Simulation summary

HSE06 run on alpha-quartz GeO2 in P3121, Al on Ge's site next to interstitial H, charge +1, spin 1/2, about C1 symmetry, nucleus: Ge with 4 O at 1.73 to 1.75 Å, 4.02 Å from the atom with the most spin (remark: HSE06, which gave the structure, may spread the hole too far; the isotropic part lacks core polarization) finished: ⁷³Ge isotropic HF parameter a = 3.81 MHz, uniaxial part (A∥ − A_iso)/2 of the Ge-73 hyperfine tensor = -0.15 MHz